Compound; Space group; Method; Volume [Å3/atom]
KReF6; Fm-3m, No. 225; SevenNet-0 (machine-learned potential); 23.6